* Rh5Pt2 in I4/mmm: BEEF-vdW D(E) averaged from about 0.2 eV below to about 0.2 eV above EF 1.521 states/eV per atom